A surface Mo atom (bonded to 10 Mo, and to O of the adsorbate; 0.1 Å above the adsorbate-free surface's top heavy atom; one of 2 alike) beside intact adsorbed CO2 on bare Mo(110) (coverage 0.89 per nm²) was studied in PBEsol ΔSCF on r2SCAN+rVV10 geometries (remark: at best metastable, as a reacted form is lower), where its molybdenum 3d5/2 electron binding energy below the Fermi level after calibration against a single experimental peak equals 227.85 eV and its Mo 3d5/2 BE shift from the substrate signal equals -0.04 eV.